[HSE06 hybrid DFT] orthorhombic Cu2La2SrBaS6 in Amm2, no. 38 (remark: doubtful: it includes the strain energy of another functional's geometry): enthalpy of mixing ΔH_mix from the Cmcm end members BaLaCuS3 and SrLaCuS3 = 3.662 meV/atom